| Formula | System | Method | Remark | Mean adsorption energy per O atom (O taken from gaseous H2O minus H2, negative if exothermic) [eV] |
|---|---|---|---|---|
| layer of atomic O on the Al-terminated Al3Ti(110) surface | 5.7 at./nm² of O | rev-vdW-DF2 | this method missed its lab check on pure metals; metastable, as a structure with another adatom moved lies lower | -1.85 |